Calculated properties

[HSE06] InGa5P6 (P-4m2), neutral Cu interstitial, 24-atom cell: computed largest energy gap near the Fermi level = 1.124 eV, computed highest occupied to lowest unoccupied eigenvalue gap = 0.000 eV
[r²SCAN50] KBC4N4 (I4_1/a): computed largest energy gap near the Fermi level = 11.06 eV, computed highest occupied to lowest unoccupied eigenvalue gap = 11.06 eV
[HISS] In5Ga3Se5S3 (P3m1), N_S (site 1 of 3), 1 of 9 replaced (remark: doubtful): computed largest energy gap near the Fermi level = 0.786 eV, M_tot per cell = 1 Bohr magnetons, largest single-site spin moment (m_max) = 0.502 Bohr magnetons
[HSE06] Ge2As2Te5 (P-3m1), Mo_Ge, 1 of 8 replaced (remark: doubtful: the moment doesn't fit the electron count, so bands are partly filled on this k-mesh): computed largest energy gap near the Fermi level = 0.400 eV, computed highest occupied to lowest unoccupied eigenvalue gap = 0.000 eV, M_tot per cell = 3 Bohr magnetons, largest single-site spin moment (m_max) = 2.428 Bohr magnetons
[HSE12s] In5Ga3As8 (Pm), P_As (site 4 of 8), 1 of 16 replaced: computed largest energy gap near the Fermi level = 0.715 eV, computed highest occupied to lowest unoccupied eigenvalue gap = 0.715 eV
[HSE06] Sr4As2Te (I4_1/amd): computed largest energy gap near the Fermi level = 1.869 eV, computed highest occupied to lowest unoccupied eigenvalue gap = 1.869 eV
[HSE06] GaAlSb2 (R3m), Sn_Ga (site 2 of 2), 1 of 8 replaced: computed largest energy gap near the Fermi level = 0.716 eV, computed highest occupied to lowest unoccupied eigenvalue gap = 0.000 eV
[r2SCAN] Cs3RbAg2Bi2 (Pm), K substituting for Cs (site 1 of 3), 8.33% K: computed largest energy gap near the Fermi level = 1.109 eV, computed highest occupied to lowest unoccupied eigenvalue gap = 1.109 eV
[HSE06] Rb4SeTe (R-3m), neutral V_Se, 24-atom supercell: computed largest energy gap near the Fermi level = 1.746 eV, computed highest occupied to lowest unoccupied eigenvalue gap = 0.759 eV
[PBEsol] Mg2Ga3AlO8 (C2/m), neutral V_O (next to 2 Ga and 2 Mg), 28-atom supercell: computed largest energy gap near the Fermi level = 1.497 eV, computed highest occupied to lowest unoccupied eigenvalue gap = 1.497 eV
[SCAN+rVV10] Pb4CdSe2Te3 (Cm): computed largest energy gap near the Fermi level = 0.641 eV, computed highest occupied to lowest unoccupied eigenvalue gap = 0.641 eV
[HSE06] InGa5As3Sb3 (P1), Zn substituting for Ga (site 4 of 5), 1 in 20: computed largest energy gap near the Fermi level = 0.548 eV, computed highest occupied to lowest unoccupied eigenvalue gap = 0.000 eV